First-principles data

YMgTl (P-62m, No. 189), holes by r2SCAN with spin–orbit coupling (remark: The undoped crystal's own electrons and holes change the coefficient by 10 μV/K or more up to 10²⁰ per cm³ at 300 K, up to 10²⁰ at 600 K and up to 10²¹ at 900 K, and the second set's often at heavier doping and lower temperature too. Those values, of which some even have their sign reversed, hang on the overlap, and on giving electrons and holes the same relaxation time. r2SCAN can close a real gap. HSE06 gives these bands no gap) => Seebeck coefficient at 600 K (doping 1e+18 per cm³) -35 μV/K, Seebeck coefficient at 600 K (doping 1e+19 per cm³) -34 μV/K, Seebeck coefficient at 600 K (doping 1e+20 per cm³) -22 μV/K, Seebeck coefficient at 600 K (doping 1e+21 per cm³) 46 μV/K
Ba2SrTi3O9 (Cmm2), holes by HSE06 with spin–orbit coupling => Seebeck coefficient at 600 K (doping 1e+18 per cm³) 715 μV/K, Seebeck coefficient at 600 K (doping 1e+19 per cm³) 517 μV/K, Seebeck coefficient at 600 K (doping 1e+20 per cm³) 320 μV/K, Seebeck coefficient at 600 K (doping 1e+21 per cm³) 140 μV/K
B2 TiBe, holes by r2SCAN with spin–orbit coupling (remark: The undoped crystal's own electrons and holes change the coefficient by 10 μV/K or more up to 10²¹ per cm³ at 300 K, up to 10²¹ at 600 K and up to 10²¹ at 900 K, and the second set's often at heavier doping and lower temperature too. Those values hang on the overlap, and on giving electrons and holes the same relaxation time. HSE06 gives these bands no gap) => Seebeck coefficient at 600 K (doping 1e+18 per cm³) 29 μV/K, Seebeck coefficient at 600 K (doping 1e+19 per cm³) 29 μV/K, Seebeck coefficient at 600 K (doping 1e+20 per cm³) 30 μV/K, Seebeck coefficient at 600 K (doping 1e+21 per cm³) 34 μV/K
CsVO3 (Pbcm), electrons by r2SCAN with spin–orbit coupling (remark: The electrons are so heavy that they may hop rather than move in bands, which the calculation assumes) => Seebeck coefficient at 600 K (doping 1e+18 per cm³) -817 μV/K, Seebeck coefficient at 600 K (doping 1e+19 per cm³) -619 μV/K, Seebeck coefficient at 600 K (doping 1e+20 per cm³) -420 μV/K, Seebeck coefficient at 600 K (doping 1e+21 per cm³) -220 μV/K
CdIn4P4Se (R3m), holes by HSE06 with spin–orbit coupling => Seebeck coefficient at 600 K (doping 1e+18 per cm³) 574 μV/K, Seebeck coefficient at 600 K (doping 1e+19 per cm³) 379 μV/K, Seebeck coefficient at 600 K (doping 1e+20 per cm³) 202 μV/K, Seebeck coefficient at 600 K (doping 1e+21 per cm³) 74 μV/K
BaIn2P2 (P21/m), electrons by HSE06 with spin–orbit coupling => Seebeck coefficient at 600 K (doping 1e+18 per cm³) -482 μV/K, Seebeck coefficient at 600 K (doping 1e+19 per cm³) -287 μV/K, Seebeck coefficient at 600 K (doping 1e+20 per cm³) -117 μV/K
Rb2CO3 (P21/c, No. 14), holes by r2SCAN with spin–orbit coupling (remark: The holes are so heavy that they may hop rather than move in bands, which the calculation assumes) => Seebeck coefficient at 600 K (doping 1e+18 per cm³) 815 μV/K, Seebeck coefficient at 600 K (doping 1e+19 per cm³) 617 μV/K, Seebeck coefficient at 600 K (doping 1e+20 per cm³) 418 μV/K, Seebeck coefficient at 600 K (doping 1e+21 per cm³) 217 μV/K
NdTeCl (P4/nmm), electrons by r2SCAN with spin–orbit coupling (remark: The undoped crystal's own electrons and holes change the coefficient by 10 μV/K or more up to 10¹⁸ per cm³ at 600 K and up to 10¹⁹ at 900 K, and the second set's often at heavier doping and lower temperature too. Those values hang on the gap, and on giving electrons and holes the same relaxation time. r2SCAN usually makes a gap too narrow. In the DFT code and without spin-orbit coupling, HSE06 gives these bands a gap of 1.00 eV) => Seebeck coefficient at 600 K (doping 1e+18 per cm³) -362 μV/K, Seebeck coefficient at 600 K (doping 1e+19 per cm³) -275 μV/K, Seebeck coefficient at 600 K (doping 1e+20 per cm³) -108 μV/K
barite-type BaSeO4, n-type conduction by r2SCAN with spin–orbit coupling => Seebeck coefficient at 600 K (doping 1e+18 per cm³) -510 μV/K, Seebeck coefficient at 600 K (doping 1e+19 per cm³) -314 μV/K, Seebeck coefficient at 600 K (doping 1e+20 per cm³) -138 μV/K, Seebeck coefficient at 600 K (doping 1e+21 per cm³) -37 μV/K
NaCl-type YAs, holes by HSE06 with spin–orbit coupling => Seebeck coefficient at 600 K (doping 1e+18 per cm³) -21 μV/K, Seebeck coefficient at 600 K (doping 1e+19 per cm³) -21 μV/K, Seebeck coefficient at 600 K (doping 1e+20 per cm³) -15 μV/K, Seebeck coefficient at 600 K (doping 1e+21 per cm³) 33 μV/K
Sr2Zn2O2TeS (P3m1, No. 156), n-type conduction by r2SCAN with spin–orbit coupling (remark: The undoped crystal's own electrons and holes change the coefficient by 10 μV/K or more up to 10¹⁸ per cm³ at 900 K, and the second set's often at heavier doping and lower temperature too. Those values hang on the gap, and on giving electrons and holes the same relaxation time. r2SCAN usually makes a gap too narrow. HSE06 gives these bands a gap of 1.30 eV) => Seebeck coefficient at 600 K (doping 1e+18 per cm³) -446 μV/K, Seebeck coefficient at 600 K (doping 1e+19 per cm³) -254 μV/K, Seebeck coefficient at 600 K (doping 1e+20 per cm³) -94 μV/K
Li5TaO5 (C2/c, No. 15), holes by HSE06 with spin–orbit coupling => Seebeck coefficient at 600 K (doping 1e+18 per cm³) 828 μV/K, Seebeck coefficient at 600 K (doping 1e+19 per cm³) 629 μV/K, Seebeck coefficient at 600 K (doping 1e+20 per cm³) 431 μV/K, Seebeck coefficient at 600 K (doping 1e+21 per cm³) 233 μV/K
MgZn3O4 (Cm, No. 8), holes by r2SCAN with spin–orbit coupling => Seebeck coefficient at 600 K (doping 1e+18 per cm³) 764 μV/K, Seebeck coefficient at 600 K (doping 1e+19 per cm³) 566 μV/K, Seebeck coefficient at 600 K (doping 1e+20 per cm³) 370 μV/K, Seebeck coefficient at 600 K (doping 1e+21 per cm³) 190 μV/K
WMoO6 (R3m), holes by r2SCAN with spin–orbit coupling => Seebeck coefficient at 600 K (doping 1e+18 per cm³) 821 μV/K, Seebeck coefficient at 600 K (doping 1e+19 per cm³) 622 μV/K, Seebeck coefficient at 600 K (doping 1e+20 per cm³) 424 μV/K, Seebeck coefficient at 600 K (doping 1e+21 per cm³) 227 μV/K
YMgAl (P-62m, No. 189), n-type conduction by HSE06 with spin–orbit coupling => Seebeck coefficient at 600 K (doping 1e+18 per cm³) -19 μV/K, Seebeck coefficient at 600 K (doping 1e+19 per cm³) -19 μV/K, Seebeck coefficient at 600 K (doping 1e+20 per cm³) -20 μV/K, Seebeck coefficient at 600 K (doping 1e+21 per cm³) -31 μV/K
Sr6Si2NF (Fm-3m, No. 225), n-type conduction by HSE06 with spin–orbit coupling => Seebeck coefficient at 600 K (doping 1e+18 per cm³) -296 μV/K, Seebeck coefficient at 600 K (doping 1e+19 per cm³) -244 μV/K, Seebeck coefficient at 600 K (doping 1e+20 per cm³) -102 μV/K